First-principles data

[r²SCAN] Ca9Ga10Nb2Si6O42 in P1, #1: formation energy = -2.76 eV/atom
[r²SCAN+U] FeGaF5 in Immm: calculated E_g = 3.10 eV
[r²SCAN] BiGaIr2S6 in P21/m, #11: elastic constant C46 = -6.9 GPa
[r²SCAN] Cu3Zn3(AsO4)4 in P21/c, #14: net magnetization = 0.00 μB/atom